First-principles data

1. rutile TiO2 [P42/mnm], +0.5% biaxial strain in the (001) plane: GFN1-xTB (tight binding) strain energy 0.331 meV per atom, mean in-plane stress (negative in compression) 1.135 GPa
2. TaNb3C4 [#187], (0001) in-plane biaxial strain of +2.4%, no out-of-plane cell relaxation: CHGNet 0.3.0 (machine-learned potential) strain energy 23.77 meV per atom, mean in-plane stress (negative in compression) 11.77 GPa
3. Ba2LaNbO6 [C2/m], +1.5% uniaxial strain along [001]: vdW-DF-cx strain energy 1.801 meV per atom, longitudinal stress in uniaxial tension (+) or compression (−) 2.428 GPa
4. MoSSe [P-3m1], +3% uniaxial strain along [0001]: PET-OMAD-S+D3(BJ) (machine-learned potential) strain energy 3.592 meV per atom, longitudinal stress in uniaxial tension (+) or compression (−) 2.030 GPa
5. Ga2In2AsSb3 [#6], (100) plane strained biaxially by -3%: LDA strain energy 19.82 meV per atom, mean in-plane stress (negative in compression) -3.762 GPa
6. Ni3Al4 [#12], ε_[010] = +2%, uniaxial: MEAM (force field) (remark: doubtful: it relaxed to a cell whose proportions differ from the given one's by over 8%) strain energy 2.130 meV per atom, longitudinal stress in uniaxial tension (+) or compression (−) 2.482 GPa
7. CSi7 [Amm2], +2.4% biaxial strain in the (100) plane: MEAM (force field) strain energy 14.03 meV per atom, mean in-plane stress (negative in compression) 5.160 GPa
8. HfZrCN [#160], (0001) plane strained biaxially by -2.25%: PET-OMAD-S (machine-learned potential) strain energy 17.90 meV per atom, mean in-plane stress (negative in compression) -10.89 GPa
9. SnSiGe2 [#156], (0001) plane strained biaxially by -0.8%: LDA strain energy 1.556 meV per atom, mean in-plane stress (negative in compression) -1.264 GPa
10. SnPtS2Se2 [P3m1], +1.12% shear strain between [11-20] and [0001]: SevenNet-l3i5+D3(BJ) (machine-learned potential) strain energy 0.176 meV per atom, shearing stress 0.242 GPa
11. ZrVW [#74], (010) in-plane biaxial strain of +2.4%, no out-of-plane cell relaxation: PET-OMAD-S (machine-learned potential) strain energy 21.13 meV per atom, mean in-plane stress (negative in compression) 7.793 GPa
12. GeSi2N4 [#9], (001) in-plane biaxial strain of -3%, no out-of-plane cell relaxation: PBE strain energy 35.27 meV per atom, mean in-plane stress (negative in compression) -19.00 GPa
13. zinc-blende indium phosphide, (001) plane strained biaxially by +1.5%: PBEsol strain energy 2.774 meV per atom, mean in-plane stress (negative in compression) 1.287 GPa
14. Sc2InAlN4 [#10], (010) plane strained biaxially by -2%: PBE strain energy 13.19 meV per atom, mean in-plane stress (negative in compression) -9.453 GPa
15. rock-salt potassium fluoride, (111) plane strained biaxially by +1.2%: PBEsol+D3(BJ) strain energy 0.957 meV per atom, mean in-plane stress (negative in compression) 0.671 GPa
16. RuNbO4 [Cmmm], -2.4% uniaxial strain along [010]: MACE-MPA-0 (machine-learned potential) strain energy 5.032 meV per atom, longitudinal stress in uniaxial tension (+) or compression (−) -5.855 GPa